Calculated properties

Calculations on the (001) surface plane of orthorhombic potassium cyanide (KCN) (Pmmn, No. 59) (10.5 Å slab) with MVS yield a conduction band minimum below the vacuum level of 1.3 eV.
Calculations on a (11-20)-oriented trigonal RuRhCoAl surface (P3m1, No. 156) (8.2 Å slab) with r2SCAN yield a D(E) averaged from about 0.2 eV below to about 0.2 eV above EF of 0.732 states/eV per atom, a degree of spin polarisation around EF of -25.34 % and a highest spin magnetic moment among all atomic sites of 2.250 μ_B.
Calculations on Nb substituting for Te (3-fold site) in Ga2Te5 (I4/m) (1 in 20) with LDA (remark: doubtful: the moment doesn't fit the electron count, so bands are partly filled on this k-mesh) yield a net spin magnetic moment per cell of 0.849 μ_B and a highest spin magnetic moment among all atomic sites of 0.458 μ_B.
With LDA, we obtain for Sn substituting for Mg in MgMnP (P4/nmm) (1 in 8) a D(E) averaged from about 0.4 eV below to about 0.4 eV above EF of 0.691 states/eV per atom, a degree of spin polarisation around EF of -11.92 %, a net spin magnetic moment per cell of 16.18 μ_B and a highest spin magnetic moment among all atomic sites of 2.157 μ_B.
Calculations on a Co_Fe center in trigonal Ba3RuFe2O9 (P-3m1, No. 164) (substituted fraction x = 1/4) with PBEsol yield a D(E) averaged from about 0.4 eV below to about 0.4 eV above EF of 0.478 states/eV per atom, a degree of spin polarisation around EF of 16.03 %, a net spin magnetic moment per cell of 17.97 μ_B and a highest spin magnetic moment among all atomic sites of 2.950 μ_B.
Calculations on a neutral Ge-on-C antisite (site 2 of 2) in Ge3Si2C3 (Fmm2) (40-atom cell, from the pure elements) with r2SCAN yield a defect formation energy of 0.4 eV.
Calculations on I substituting for S (site 2 of 3) in a sheet of MoVS3Se (5.56% I) with PBEsol yield a D(E) averaged from about 0.4 eV below to about 0.4 eV above EF of 0.517 states/eV per atom.
With r2SCAN, we obtain for a (110)-oriented monoclinic aluminium niobate surface (3.6 Å slab) a VBM depth below vacuum of 7.6 eV.
With PBEsol, we obtain for a Lu_Mo center (site 1 of 2) in hexagonal molybdenum mononitride (MoN) (P6_3/mmc, No. 194) (substituted fraction x = 1/16) a substitutional energy of -1.8 eV.
Calculations on a (010)-oriented monoclinic La4BBrCl4 surface (C2/m, No. 12) (8.2 Å slab) with r2SCAN yield a surface energy per unit area of 0.6 J m⁻².
With LDA, we obtain for a V_Cr⁰ center (6-fold site) in tetragonal MgCr5S8 (I-4m2, No. 119) (supercell of 28 atoms) a D(E) averaged from about 0.4 eV below to about 0.4 eV above EF of 0.326 states/eV per atom, a degree of spin polarisation around EF of 96.95 %, a net spin magnetic moment per cell of 26 μ_B and a highest spin magnetic moment among all atomic sites of 3.535 μ_B.
Calculations on CaTaNbRu3 (I4/mmm) with SevenNet-l3i5 (machine-learned potential) yield an atomic volume of 17 Å³/atom.
With PBEsol, we obtain for the (110) surface of Ca3RhSn3 (C2/m) (8.4 Å film) a surface energy per unit area of 0.9 J m⁻².
Calculations on a Re_Mo center in orthorhombic Ti3MoSi4 (Pmmm, No. 47) (substituted fraction x = 1/4) with r2SCAN yield a D(E) averaged from about 0.4 eV below to about 0.4 eV above EF of 0.577 states/eV per atom.
Calculations on a (110) film of Cs2Ga2As2O (about 8 Å thick (on the ordered crystal's own axes), with K for the outermost Cs) with HSE06 yield a VBM depth below vacuum of 3.8 eV.
With HSE06, we obtain for a Vac_Pd⁰ center (12-fold site) in tetragonal VPd5As (P4/mmm, No. 123) (supercell of 28 atoms) (remark: doubtful) a net spin magnetic moment per cell of 8.655 μ_B.
Calculations on L11 PtCu (R-3m) with PBEsol+SOC yield a D(E) averaged from about 0.4 eV below to about 0.4 eV above EF of 0.537 states/eV per atom.
Calculations on a Fe_Ga center (site 1 of 6) in rhombohedral InGa6P3As4 (R3m, No. 160) (substituted fraction x = 1/18) with r2SCAN yield a cell parameter a of 3.988 Å, a c-axis length of 68.34 Å, an average distance from the impurity site to the 4 nearest atoms of 2.386 Å and a per-atom volume change ΔV/V0 of -0.068 %.
With r2SCAN, we obtain for a V_Si⁰ center (3-fold site) in orthorhombic Ge2Si3C3 (Amm2, No. 38) (32-atom supercell, referenced to the pure elements) (remark: doubtful: it includes the strain energy of another functional's geometry) a defect formation energy of -0.5 eV.
With PBEsol, we obtain for orthorhombic ordered Zr0.5Ti0.5Si0.5Ge0.5Te (Pmm2, No. 25) a bulk modulus B0 of 77 GPa.
With HSE06, we obtain for a Fe_Nb center in m-lanthanum niobate (substituted fraction x = 1/4) (remark: doubtful: the cells may differ in a second way, such as a distortion that only some of them made, so their differences needn't come from the stated change) a substitutional energy of 7.9 eV.
With r2SCAN, we obtain for a Ta_In center (6-fold site) in trigonal Pt2In3 (P-3m1, No. 164) (substituted fraction x = 1/18) a D(E) averaged from about 0.4 eV below to about 0.4 eV above EF of 0.287 states/eV per atom.
Calculations on ScRh4In3 (C2/m) with r2SCAN yield an atomic volume of 16 Å³/atom.
Calculations on a V_Cd⁰ center in tetragonal Yb2CdS4 (I4_1/amd, No. 141) (supercell of 28 atoms) with SCAN+rVV10 yield a D(E) averaged from about 0.4 eV below to about 0.4 eV above EF of 0.398 states/eV per atom.
Calculations on a Fe_Zr center in tetragonal zirconium monosulfide (ZrS) (P4/nmm, No. 129) (substituted fraction x = 1/16) with r2SCAN yield a degree of spin polarisation around EF of -0.23 % and a highest spin magnetic moment among all atomic sites of 2.555 μ_B.
Calculations on tetragonal PbSn2SSe2 (I4/mmm, No. 139) with PET-OMat-S (machine-learned potential) yield an atomic volume of 28 Å³/atom.
With WC, we obtain for a Pb_Na center in tetragonal RbNaS (P4/nmm, No. 129) (substituted fraction x = 1/8) a net spin magnetic moment per cell of 0.925 μ_B and a highest spin magnetic moment among all atomic sites of 0.350 μ_B.
With r2SCAN, we obtain for rhombohedral CaY2SnO6 (R3, No. 146) a cell parameter a of 5.678 Å and a c-axis length of 14.92 Å.
Calculations on a (11-20)-oriented rhombohedral AcGaF6 surface (R-3m, No. 166) (3.6 Å slab) with HSE06 yield a surface energy per unit area of 0.4 J m⁻².
Calculations on a neutral Te vacancy in SnGeSeTe (Pm) (32-atom cell) with HSE06 yield a computed occupied-unoccupied gap of 0.179 eV.
With r2SCAN, we obtain for a slab cut parallel to the (110) plane of Ti4IrCu (film thickness ~8 Å) a computed Eg of 0.0 eV.
With r2SCAN, we obtain for NaCl-type mercuric sulfide a D(E) averaged from about 0.4 eV below to about 0.4 eV above EF of 0.387 states/eV per atom.